Calculated properties

DFT-PBEsol predicts that BaGe7P10 in P1 (on the lattice of BaSi7P10) has a calculated bandgap of 0.15 eV. BLYP gives gray arsenic in R-3m (+4.5% uniaxial strain along [11-20]) (remark: doubtful: the k-mesh, or the interpolation on it, may be too coarse) an average DOS within approximately ±0.2 eV of the Fermi level of 0.092 states/eV per atom. HSE06+D3(BJ) predicts that AlSF in P-1 has a calculated bandgap of 5.10 eV. DFT-r2SCAN gives Ba3PbO4 in Cmmm a hole effective mass m_h* harmonically averaged over directions of 0.734 m₀. PET-OMat-S (machine-learned potential) gives MoPt3Si5 in P3m1 a c44 of 21.22 GPa, a VRH Poisson's ratio of 0.424, a longitudinal sound velocity v_l (polycrystalline) of 4.479 km s⁻¹, a transverse wave speed c_T in a polycrystalline solid of 1.623 km s⁻¹ and a Debye temperature from elastic constants of 215.2 K. MN12-SX predicts that MgSc2SiO6 in R-3 has a calculated minimum vertical band gap of 6.718 eV. DFT (LDA) gives Li2O in P42/mnm an electron effective mass m* of 0.57 m₀. WC predicts that LaCu3O4 in Pm-3n has a calculated bandgap of 0.00 eV. DFT-PBEsol predicts that molybdenum diphosphide (MoP2) in C2/m (+2.4% uniaxial strain along [001]) has a mean atomic volume of 14.5 Å³ per atom. DFT-r2SCAN gives GaAl5P4As2 in Cm (remark: doubtful) an electron effective mass m* of 0.42 m₀. PET-OMat-S (machine-learned potential) predicts that CoPt3GeSi3 in Pm has a mean atomic volume of 14.8 Å³ per atom. DFT-HSE06 gives L11 PtCu in R-3m (+1.6% biaxial strain in the (10-10) plane) a calculated bandgap of 0.00 eV. LAK predicts that TiMo3 in R-3m (+3% biaxial strain in the (11-20) plane) has an average DOS within approximately ±0.2 eV of the Fermi level of 0.769 states/eV per atom and a Fermi-surface average of v_F of 5.326 10⁵ m/s. PET-OMAD-S (machine-learned potential) predicts that NaCuI6 in P-1 has a polycrystalline shear modulus in the Voigt-Reuss-Hill approximation of 5.11 GPa, a Hill-averaged Young's modulus of 12.70 GPa, a VRH Poisson's ratio of 0.241, a longitudinal sound velocity v_l (polycrystalline) of 1.830 km s⁻¹, a transverse wave speed c_T in a polycrystalline solid of 1.068 km s⁻¹ and a Debye temperature from elastic constants of 103.8 K. vdW-DF-C09 predicts that ordered Sn0.6Si0.4 in R-3m (+2% biaxial strain in the (0001) plane, other dimensions held) has an average DOS within approximately ±0.2 eV of the Fermi level of 0.047 states/eV per atom, a strain energy of 9.141 meV atom⁻¹ and an average in-plane stress (tensile positive) of 2.357 GPa. SCAN+rVV10 gives Ni3S in C2/m (+5.4% shear strain between [010] and [100]) an average DOS within approximately ±0.2 eV of the Fermi level of 0.918 states/eV per atom.